Computed values

Within DFT-HSE06, rhombohedral CsK2InCl6 in R3, no. 146 (biaxial ε_∥ = -2%, (0001) plane) is found to have a calculated band gap of 5.3 eV.